{"formula": "trigonal CdGa35N36 (cadmium gallium nitride)", "sg": "P3m1", "xc": "r2SCAN meta-GGA", "shear modulus [GPa]": 105, "Young's modulus E [GPa]": 266}
{"formula": "SiC", "sg": "P3m1", "xc": "r2SCAN meta-GGA", "shear modulus [GPa]": 191, "Young's modulus E [GPa]": 445, "experiment": "SiC (phase not stated): Young's modulus = 400 GPa (fibre); SiC (α, P63mc): shear modulus = 200 GPa"}
{"formula": "ErTmAu2", "sg": "Fm-3m", "xc": "r2SCAN meta-GGA", "shear modulus [GPa]": 38, "Young's modulus E [GPa]": 101}
{"formula": "tetragonal LiCd2AlTe4 (lithium cadmium aluminum telluride)", "sg": "I-42m", "xc": "r²SCAN+rVV10", "shear modulus [GPa]": 14, "Young's modulus E [GPa]": 37}
{"formula": "hexagonal KMo3Si6N12", "sg": "P-62m", "xc": "r²SCAN+rVV10", "shear modulus [GPa]": 44, "Young's modulus E [GPa]": 111}
{"formula": "monoclinic NaAgAu2Ti2O6", "sg": "C2/m", "xc": "r2SCAN meta-GGA", "shear modulus [GPa]": 47, "Young's modulus E [GPa]": 125}
{"formula": "Ag3TaTe4", "sg": "P-43m", "xc": "r²SCAN+rVV10", "shear modulus [GPa]": 11, "Young's modulus E [GPa]": 27}
{"formula": "trigonal Co3Ni2BeGe3 (cobalt nickel beryllium germanide)", "sg": "P3m1", "xc": "r2SCAN meta-GGA", "shear modulus [GPa]": 37, "Young's modulus E [GPa]": 104}
{"formula": "monoclinic K4Sc14S21 (potassium scandium sulfide)", "sg": "C2/m", "xc": "r2SCAN meta-GGA", "shear modulus [GPa]": 30, "Young's modulus E [GPa]": 74}
{"formula": "triclinic K8Ag8Mg8HfSn7O32", "sg": "P1", "xc": "r²SCAN+rVV10", "shear modulus [GPa]": 42, "Young's modulus E [GPa]": 113}
{"formula": "monoclinic La2Th3O (lanthanum thorium oxide)", "sg": "C2/m", "xc": "r2SCAN meta-GGA", "shear modulus [GPa]": 29, "Young's modulus E [GPa]": 73}
{"formula": "orthorhombic K2S (potassium sulphide)", "sg": "Pnma", "xc": "r²SCAN+rVV10", "shear modulus [GPa]": 9, "Young's modulus E [GPa]": 25}
{"formula": "orthorhombic TlAgHg2S4 (thallium silver mercury sulfide)", "sg": "Pmn2_1", "xc": "r²SCAN+rVV10", "shear modulus [GPa]": 12, "Young's modulus E [GPa]": 34}
{"formula": "tetragonal W7TcSi2 (tungsten technetium silicide)", "sg": "P4/mmm", "xc": "r2SCAN meta-GGA", "shear modulus [GPa]": 168, "Young's modulus E [GPa]": 423}
{"formula": "rhombohedral tricalcium silicate", "sg": "R3m", "xc": "r2SCAN meta-GGA", "shear modulus [GPa]": 54, "Young's modulus E [GPa]": 139, "experiment": "Ca3SiO5 (phase not stated): Young's modulus = 135 GPa"}
{"formula": "Zr5Al13Ge2", "sg": "I4/m", "xc": "r2SCAN meta-GGA", "shear modulus [GPa]": 94, "Young's modulus E [GPa]": 220}
{"formula": "triclinic K10H(CH3)(CN2)4", "sg": "P-1", "xc": "r²SCAN+rVV10", "shear modulus [GPa]": 13, "Young's modulus E [GPa]": 35}
{"formula": "triclinic ZnFe7O12 (zinc iron oxide)", "sg": "P-1", "xc": "r²SCAN+U", "shear modulus [GPa]": 82, "Young's modulus E [GPa]": 218}
{"formula": "tetragonal LiBa2Sr2AgSc2HfO8Te2", "sg": "I-4m2", "xc": "r2SCAN meta-GGA", "shear modulus [GPa]": 57, "Young's modulus E [GPa]": 141}
{"formula": "anosovite-type tantalum(V) nitride", "xc": "r2SCAN meta-GGA", "shear modulus [GPa]": 109, "Young's modulus E [GPa]": 286}
{"formula": "trigonal GaGe2Te", "sg": "P-3m1", "xc": "r²SCAN+rVV10", "shear modulus [GPa]": 26, "Young's modulus E [GPa]": 64}
{"formula": "Ba3Pd2", "sg": "P63/mmc", "xc": "r2SCAN meta-GGA", "shear modulus [GPa]": 10, "Young's modulus E [GPa]": 26}
{"formula": "BiSbO3", "sg": "P21/c", "xc": "r2SCAN meta-GGA", "shear modulus [GPa]": 25, "Young's modulus E [GPa]": 58}
{"formula": "monoclinic NiMnSi2O6", "sg": "P2_1/c", "xc": "r²SCAN+U", "shear modulus [GPa]": 62, "Young's modulus E [GPa]": 159}